Computed values

| crystal | space group | functional | lowest-lying empty 4f level position calculated with r2SCAN + Hubbard U [eV] | highest filled 4f level in r2SCAN+U [eV] |
|---|---|---|---|---|
| Eu$_{4}$CaBr$_{4}$F$_{6}$ | I4/mmm | r2SCAN+U, with Eu²⁺ and U = 5 eV | 12.7 | 1.9 |
| Eu(OH)$_{2}$·H$_{2}$O | Pmc2$_{1}$ | r2SCAN+U, with Eu²⁺ and U = 5 eV | 13.6 | 3.0 |